HfTiSi$_2$ (Cmmm) by r²SCAN -> formation energy -0.46 eV/atom
TaMnCoAl (F-43m) by PW91 -> volume 13.1 Å³/atom